Simulation summary

Ti5Si3 (pentatitanium trisilicide) (P63/mcm), potassium impurity atoms dissolved, chemical potentials bounded by the elemental phases or spontaneous vacancy formation, competing compounds not considered / RPBE on r2SCAN geometries (remark: the same calculation in r2SCAN missed its lab check) / equilibrium activation energy for diffusion by the Ti vacancy mechanism, relative to its most stable site (Ti-rich limit) 4.89 eV / Q (V_Ti mechanism, equilibrium, Si-rich, from the most stable site) 3.69 eV
TiRu (Pm-3m), palladium impurity atoms dissolved, chemical potentials bounded by the elemental phases or spontaneous vacancy formation, competing compounds not considered / PBEsol on r2SCAN geometries (remark: the same calculation in r2SCAN missed its lab check; may not be converged with the cell's size; this route is in doubt) / Q (V_Ti mechanism, equilibrium, Ru-rich, from the most stable site) 5.22 eV / equilibrium activation energy for diffusion by the Ti vacancy mechanism, relative to its most stable site (Ti-rich limit) 9.66 eV